DFT results

r2SCAN+rVV10 predicts that one CO molecule in SiN:H (amorphous, H content 20 at.%, model Si44N62H26) (closest guest–host pair C···H at 1.99 Å, in one cell's bottleneck centred 1.47 Å from the nearest atom of the glass without the guest) (remark: not checked against measurements; the glass is a bond-switching model; for the intact gas, which may also react with the glass; what the saddle joins is unconfirmed) has a gas permeation barrier, taken as the maximum insertion energy along the easiest path through the glass with respect to the free gas of 3.17 eV, a diffusion barrier (highest point on the lowest-barrier path through the glass, relative to the lowest-energy site) of 2.97 eV and a ZPE correction to the activation energy of permeation of 0.07 eV.
r2SCAN+rVV10 predicts that one H2 molecule in amorphous Al2O3 (at one cell's bottleneck, in a ring of 5 Al and 5 O atoms, centred 1.77 Å from the nearest atom of the undisturbed glass, closest contact H to O 1.76 Å) (remark: not checked against measurements; a learned potential made the glass) has a gas permeation barrier, taken as the maximum insertion energy along the easiest path through the glass with respect to the free gas of 1.48 eV, a diffusion barrier (highest point on the lowest-barrier path through the glass, relative to the lowest-energy site) of 1.53 eV and a ZPE correction to the activation energy of permeation of 0.23 eV.